Calculated properties

PBEsol+U predicts that a (010) slab of monoclinic KMnF<sub>4</sub> (potassium tetrafluoromanganate(III)) (P2<sub>1</sub>/c) (7.7 Å thick film) has an electron affinity of 3.75 eV.
r2SCAN+D3(BJ) predicts that an orthorhombic Cd<sub>2</sub>HgS<sub>2</sub>Se(010) slab (Imm2) (6.3 Å thick film) has an electron affinity of 4.22 eV.